compound & system & theory & remark & result \\
\hline
isolated neutral N–Tl atom pair & lowest electronic state found, relative to the separate atoms & scalar-relativistic LDA & not checked against measurements & V(r = 0.5 Å) 896.8 eV; V(r = 0.6 Å) 497.4 eV; V(r = 0.7 Å) 284.9 eV \\
cubic indium oxide & C$_{O}$-V$_{O}$ complex, charge +1, spin 1/2, about C1 symmetry, nucleus: In with 5 O at 2.12 to 2.23 Å and 1 C at 2.45 Å, 2.45 Å from the atom with the most spin & hybrid DFT (HSE06) & this charge is never the stable one; the isotropic part lacks core polarization & isotropic hyperfine coupling constant a$_{iso}$ for ¹¹⁵In 325 MHz; anisotropic ¹¹⁵In hyperfine interaction constant b (A∥ = a + 2b) 36.7 MHz \\
gaseous Co(OMe) & name: methoxocobalt & r2SCAN-D4//ωB97X-D3(BJ) & not checked against measurements & VDE of the anion 1.35 eV \\
zinc-blende silicon carbide & Ca$_{C}$ defect, charge +3, 1 unpaired electron, Ca relaxed off the site, no free-carrier scattering, 1e20 defects/cm³ & PBEsol (partly with r2SCAN force constants) + T-matrix and Boltzmann transport & the same calculation in r2SCAN missed its lab check on dopants that give free carriers; the defect's scattering is probably a little low; leaves out scattering by the defect's spin or reorientation; from a small supercell, whose images affect the defect strongly & mean inverse phonon lifetime at 2 THz from defect-induced force-constant changes alone 0.77 ns⁻¹; mean inverse phonon lifetime at 3 THz from defect-induced force-constant changes alone 8.3 ns⁻¹; mean inverse phonon lifetime at 4 THz from defect-induced force-constant changes alone 220 ns⁻¹; mean inverse phonon lifetime at 6 THz from defect-induced force-constant changes alone 150 ns⁻¹; mean inverse phonon lifetime at 8 THz from defect-induced force-constant changes alone 200 ns⁻¹; mean inverse phonon lifetime at 12 THz from defect-induced force-constant changes alone 180 ns⁻¹ \\